DFT results

Formula & Space group & Method & Result \\
\hline
TiCd & P4/nmm & r2SCAN & mean Bader basin volume (Ti) 15.7 Å³; mean Bader basin volume (Cd) 21.7 Å³ \\
FeGa(BO₃)₂ & R3̄ & r²SCAN+U & volume 8.8 Å³/atom \\
TiNiP & P6̄2m & r2SCAN & interband ε2 (0.5 eV) 29; interband ε2 (0.75 eV) 30; interband ε2 (1 eV) 28; interband ε2 (1.25 eV) 26; interband ε2 (1.5 eV) 21; interband ε2 (2 eV) 17 \\
SrLaAu₂ & P4/mmm & r2SCAN & colour CIELAB (L*) 83; colour CIELAB (a*) -10; colour CIELAB (b*) 36; colour CIELAB (C*) 38 \\
Zr₆Pd₅Pt & P1̄ & r2SCAN & electrons per atom (filled shells, Zr 4d) 3.0; band centre from the Fermi level (filled shells, Zr 4d) -2.32 eV; electrons per atom (filled shells, Pd 4d) 9.2; band centre from the Fermi level (filled shells, Pd 4d) -3.76 eV; electrons per atom (filled shells, Pt 5d) 8.9; band centre from the Fermi level (filled shells, Pt 5d) -4.02 eV \\
CsTl₂NpI₈ & P1̄ & r²SCAN+U & volume 44.9 Å³/atom \\
C₂₈H₂₀Fe₂N₄O₂₀Sr & P1̄ & r²SCAN+rVV10 & mean spins with what they induce (Fe) 5 μB \\
NiAu₅ & Cmmm & r2SCAN & mean Bader charge (Ni) 0.42 e; mean Bader charge (Au) -0.08 e \\